[GGA-PBEsol] fcc Ir, Ir vacancy (Va_Ir) (remark: this method missed its lab check): trace of the relaxation volume tensor = -5.2 Å3, formation energy sensitivity to equibiaxial tensile strain in the (111) plane, ∂E_form/∂ε = 188 meV/%, formation energy change per unit tensile strain under [100] uniaxial stress = 55 meV/%
[r²SCAN+rVV10 on rescaled rev-vdW-DF2 geometries] substitutional Mo atom in the top layer of Cu(111) (remark: the same calculation in rev-vdW-DF2 missed its lab check on pure metals; magnetic, but relaxed without spin): formation energy of substitutional Mo on the Cu site (referenced to the elemental solids) = 2.37 eV, ΔE_seg (this site minus the equivalent site at 4.1 Å depth) = 0.35 eV
[r²SCAN+rVV10] a 2-atom W cluster on bare cubic TaN(100), distorted, lowest form found, unreacted with the surface (remark: this method missed its lab check; rests on an intact structure that is metastable against reacting with the surface; the slab's magnetism may be an artefact; a soft, vacancy-free slab, unlike the real crystal): island binding energy per atom with respect to well-separated adatoms (> 0 if bound) = 0.98 eV, energy to remove one atom from the cluster as an isolated adatom = 1.96 eV, E/atom above the bulk metal = 3.17 eV, mean adsorption energy per atom relative to free atoms (positive = exothermic) = 5.18 eV
[rev-vdW-DF2] crystalline ZrBr₄, molecular crystal, space group Pa-3, 8 formula units per primitive cell, hypothetical packing copied from the Ti analogue (remark: this method missed its lab check on differences between like compounds; the real compound may be bridged, and far less volatile; this functional's sublimation energies depend on the pseudopotentials): magnitude of the static lattice energy (vibrations neglected) = 62.9 kJ/mol, ΔH_sub(298 K) = 57.9 kJ/mol, static sublimation energy without molecular relaxation = 62.9 kJ/mol, ΔE_intra (crystal conformation → relaxed gas-phase conformation) = 0.0 kJ/mol
[optB88-vdW//PBE0-D3(BJ)] gas-phase reaction BH2N(C(CH3)(NCH(CH3)2))(CH(CH3)2) → BH2N(C(CH3)(NCHCH3))(CH(CH3)2) + CH3 (remark: not checked against measurements): ΔH_298K of reaction = 295.2 kJ/mol
[HSE] cubic diamond (C), Hf on a lattice site (Hf_C) (remark: spin-orbit coupling matters here, and is left out; less sure for a partly filled d or f shell; the host's gap may be too narrow): (+/0) charge transition level above the VBM = 0.50 eV, donor ionization energy (+/0) = 4.80 eV
[PBE0-D3(BJ)] gaseous [Zr(NHMe)4]2: dipole moment of the molecule, μ = 2.00 D, energy of the highest occupied molecular orbital = -5.86 eV, calculated HOMO-LUMO energy gap = 5.33 eV, zero-point vibrational energy (ZPVE) = 1130.9 kJ/mol, S°_298 = 814 J/(mol K), harmonic frequency of the strongest IR band = 3007 cm⁻¹
[rev-vdW-DF2] reaction Ni(tmeda)Cl* → Ni(tmeda)* + Cl* on Al/Ni-terminated NiAl(110), tmeda: tetramethylethylenediamine (remark: this method puts whole depositions too far uphill): Δ_rE for separately adsorbed species = 0.12 eV
[RPBE//rev-vdW-DF2] PF₃ adsorbed on Mo(110), 1.12 nm² surface supercell: average E_ads at 0.9 adsorbates/nm², negative for exothermic adsorption = -0.92 eV, average E_ads at 1.8 adsorbates/nm², negative for exothermic adsorption = -0.96 eV, average E_ads at 2.7 adsorbates/nm², negative for exothermic adsorption = -0.89 eV, average E_ads at 3.6 adsorbates/nm², negative for exothermic adsorption = -0.86 eV, average E_ads at 4.5 adsorbates/nm², negative for exothermic adsorption = -0.82 eV, average E_ads at 5.3 adsorbates/nm², negative for exothermic adsorption = -0.63 eV
[r²SCAN on r²SCAN+rVV10 geometries] β-Si₃N₄(0001) termination carrying 6.0 NH₂ + 6.0 NH per nm², Si atom (in ClHSi; bonded to H and Cl, and to N of the surface) of the adsorbed product of the step N-SiH2Cl* + H → N-SiHCl* + H2 (earlier: SiH2Cl2 binds at N-H and loses Cl as HCl), 0.67 nm⁻² coverage (remark: the product may have lower forms): atoms-in-molecules (AIM) charge on Si in the ground state = 2.12 e, local spin magnetic moment on Si in the ground state = 0.28 μB
[harmonic transition-state theory on rev-vdW-DF2] surface reaction TiCpCl3(ads) + AlH(CH₃)₂(ads) → TiCpCl2(ads) + AlH(CH₃)₂Cl(ads) on Al-terminated γ-TiAl(110) (remark: this method missed its lab check on barriers; a bond is so stretched that an adsorbate may be little more than its pieces; DFT didn't follow the whole path): lg(k_rev/s⁻¹) at 300 °C, site-normalised, unit coverages = 0.8
[r²SCAN+rVV10] MoF₆ adsorbed on amorphous SiO₂ with 2.1 OSiMe3 and 2.1 OH per nm², molecular adsorbate, areal density 0.69 nm⁻² (remark: distant slab atoms move, so it may depend on the cell's size; one small patch, and a learned potential made the glass; the surface is metastable, as it has a lower form; at best metastable, as a reacted form is lower in r2SCAN+rVV10): surface distortion energy = 0.40 eV, adsorbate preparation energy = 0.96 eV, interaction energy of the strained adsorbate and surface in the distortion/interaction analysis = -2.01 eV, nonlocal dispersion contribution to the adsorption energy = -0.53 eV
[RPBE] CoSi2 in Fm-3m, S on Co's site (remark: not checked against measurements): formation energy above that of the most favorable S site, at the Co-rich extreme where the formation energy of a native defect falls to zero = 0.67 eV, formation energy above that of the most favorable S site, at the Si-rich extreme where the formation energy of a native defect falls to zero = 0.00 eV, relative formation energy of S (most stable site = 0) at chemical potentials midway between the two limits = 0.00 eV
[r²SCAN+rVV10] Pca21-phase Hf₀.₅Zr₀.₅O₂ doped with 3.12% La and 3.12% Y (cation-site basis) and containing 1.56% compensating O vacancies (O-site basis), zero external stress, one special quasi-random Hf₁₅Zr₁₅LaYO₆₃ cell, domain-wall-free switching with interchange of the spacer and polar layers (remark: the band's highest image may be no saddle; another path to the same state is lower): cell volume per cation at the saddle point = 36.61 Å3, calculated bandgap (at the transition state) = 3.96 eV
[RPBE + transition-state theory with r²SCAN vibrations] Si1 Zr1 in Cmcm, no. 63, Si-rich by 0.2 at.% (remark: the same calculation in r2SCAN missed its lab check on diffusion in compounds; a lower path may exist): activation energy for net-transport (not tracer) diffusion of Si along the a axis at 300 °C = 3.07 eV, log10 D_Si (cm²/s) at 100 °C, ∥ a, net transport, not tracer = -47.5, log10 D_Si (cm²/s) at 300 °C, ∥ a, net transport, not tracer = -33.1, log10 D_Si (cm²/s) at 400 °C, ∥ a, net transport, not tracer = -29.0
[RPBE//rev-vdW-DF2] CoF₂(ads) → CoF(ads) + F(ads) on the Co(0001) surface (remark: this method puts whole depositions too far uphill): Δ_rE for separately adsorbed species = -0.19 eV
[r²SCAN] monoclinic HfO2 in P21/c, Au on Hf's site, net spin 0 μB at charge -3 and 1 μB at charge -4 (remark: it has rearranged away from the named sites; one charge is never the lowest (negative U); this method missed its lab check): (3−/4−) charge transition level above the VBM = 4.57 eV, (3−/4−) charge transition level below the CBM = 0.02 eV
[GGA-PBEsol] In3 Mg1 in Pm3̄m, no. 221, r2SCAN-relaxed structure: specific Sharvin conductance, (001) plane = 0.789 ×10¹⁵ S/m², specific Sharvin conductance, (110) plane = 0.805 ×10¹⁵ S/m², specific Sharvin conductance, (111) plane = 0.791 ×10¹⁵ S/m²
[r²SCAN] diffusion of the Ge interstitial or interstitialcy along the Σ5 (310)[001] symmetric tilt grain boundary in diamond-cubic Si, charge state 0 (remark: not checked against measurements): migration barrier E_m, [001] direction = 0.84 eV, migration barrier E_m, [13̄0] direction = 0.64 eV, minimum migration barrier over directions, relative to the bulk value = 0.19 eV, migration barrier in the easiest direction minus the bulk's, plus the segregation energy = -1.24 eV
[ωB97M-V/SMD//B3LYP-D4] HF₂⁻-induced rupture of the Si–Si bond in the model SiGe cluster SiH₂(OH)-Si(SiH₃)₂GeH₃ in water, with 3 extra explicit water molecules and 1 M etchant, via an associative route (remark: this method missed its lab check): relative Gibbs energy of TS4 (hydrogen transfer, 25 °C, separated reactants taken as zero) = 34.2 kJ/mol, free energy of the product complex with respect to the isolated reactants at 25 °C = -95.5 kJ/mol
[HSE] interstitial H near the interface of SiO2 on Si(111), 0.1 Å into the amorphous SiO2 from interface 2, bonded to 2 Si at charge +1, bonded to 1 Si at charge -1 (remark: one site in one model; shallow levels aren't counted): equilibrium charge state at E_F = E_VBM of Si = 1 e, stable defect charge at the n-type limit of the Si gap (E_F = E_CBM) = -1 e
[ωB97X-D3(BJ)] gaseous Zn(NHMe)2⁻, doublet, anion of: bis(methylamido)zinc (remark: the ion is at best metastable): zero-point energy = 2.840 eV
[a collision-limit estimate on r²SCAN-D4//PBE0-D3(BJ)] gas-phase reaction SiMeCl3 → SiCl3 + Me (remark: not checked against measurements): log10 k_∞ (s⁻¹), upper bound, 200 °C = -21.2, log10 k_∞ (s⁻¹), upper bound, 300 °C = -14.3, log10 k_∞ (s⁻¹), upper bound, 400 °C = -9.4
[HISS] (H₂)_i in a-InGaO (In:Ga = 3:1), mean across sites adjacent to voids (remark: a learned potential made the glass; not checked against measurements): smallest single-jump activation barrier for converting H₂ into one metal-coordinated H and one OH (q = 0) = 0.73 eV, minimum energy barrier for one H₂ hop to another site at charge 0 = 0.74 eV
[RPBE ΔSCF on r²SCAN+rVV10 geometries] bare NiSi(010), in the setting Pnma, whose b is the shortest axis, C atom (in CH3; bonded to 3 H, and to Si of the surface) of reacted AlMe2Cl (split into CH3AlCl (on Ni and Si) and CH3 (on Si)), coverage 0.89 per nm² (remark: not checked against measurements; the thin slab distorts; the surface is metastable, as it has a lower form; other products may be lower): C 1s binding energy shift relative to C bonded to 3 H and Al in gas-phase AlMe2Cl, with the work function of the adsorbate-free surface added = -1.77 eV
[r²SCAN+rVV10] (0001)-oriented wurtzite Al₀.₇₅Sc₀.₂₅N between short-circuited nitrogen-terminated TaN(111) electrodes, ferroelectric: 8 cation layers, single domain, ordering: zigzag minority-cation chains, electrodes: rock-salt TaN strained to the ferroelectric, interfaces: abrupt (remark: not checked against measurements): bulk ⟨Δz⟩ (mean out-of-plane polar cation–anion offset) = 0.55 angstrom
[PBE0-D3(BJ)] gas-phase reaction BMe2(NHEt) → BMe2(NH2) + C2H4 (remark: not checked against measurements): ΔH‡ (298 K), one step = 347.2 kJ/mol, entropy change from reactants to transition state at 298 K and 1 bar, one step = 0 J/(mol K)
[r²SCAN + Boltzmann transport with a constant mean free path] Al2 Zr3 in P4₂/mnm, no. 136, r2SCAN-relaxed structure (remark: not checked against measurements): Δρ_⊥/ρ_0 (orbital, averaged over three axes, Bλ = 100 T·nm) = 3.9 %, Δρ_⊥/ρ_0 (orbital, averaged over three axes, Bλ = 1000 T·nm) = 68 %, orbital LMR at B × MFP = 100 T nm (mean of three axes) = 1.9 %, orbital LMR at B × MFP = 1000 T nm (mean of three axes) = 23 %
[scalar-relativistic r²SCAN] two-atom system of uncharged He and Br in free space, pair energy minus the sum of the isolated-atom energies, lowest state found (remark: not checked against measurements): interaction energy at a separation of 0.07 Å = 8452.3 eV, interaction energy at a separation of 0.1 Å = 4952.5 eV, interaction energy at a separation of 0.125 Å = 3448.9 eV, interaction energy at a separation of 0.15 Å = 2505.4 eV, interaction energy at a separation of 0.2 Å = 1432.6 eV, interaction energy at a separation of 0.25 Å = 891.0 eV
[optB88-vdW//rev-vdW-DF2] Cl/C49-TiSi₂(021) (atomic adlayer, Si-terminated substrate, a < c < b), 1.36 nm² surface supercell (remark: not checked against measurements; the surface itself rearranges; may be far too high, as forms that rebuild the surface were set aside): adlayer formation energy per adsorbate at 12.5/nm², with gas-phase Cl₂ as the reference state = -1.72 eV
[r²SCAN+rVV10] WCl₅ adsorbate on a clean RuAl(110) substrate, molecular adsorbate, areal density 1.00 nm⁻² (remark: this method missed its lab check; at best metastable, as a reacted form is lower in r2SCAN+rVV10): adsorption energy (negative if bound) = -4.52 eV
[transition-state theory on RPBE with r²SCAN+rVV10's prefactor] single adatom of Mo on Ta(110) with one quarter of its top-layer sites taken by Cu (remark: not checked against measurements; the added element's arrangement is assumed; the prefactor is assumed, and may be tenfold off): surface exchange rate per path for the adatom at 25 °C = 120 s⁻¹, surface exchange rate per path for the adatom at 100 °C = 16000 s⁻¹, surface exchange rate per path for the adatom at 250 °C = 4.5e+06 s⁻¹, surface exchange rate per path for the adatom at 400 °C = 1e+08 s⁻¹